{"formula": "defect complex of an oxygen vacancy and an added hydrogen atom near the a-SiO₂/a-InGaZnO₄ heterointerface (model 2)", "case": "z = 3.4 Å into amorphous InGaZnO₄, with z = 0 at interface 2", "xc": "DFT (r2SCAN)", "remark": "one site in one model; one charge is only metastable; the glass itself may hold the carrier; the passivant doesn't stay bonded at the defect; includes a wider rearrangement of the stack; its depth differs with its charge; the same calculation in HSE06 missed its lab check", "defect level (+3/+2) above EV of a-InGaZnO₄ [eV]": 1.57}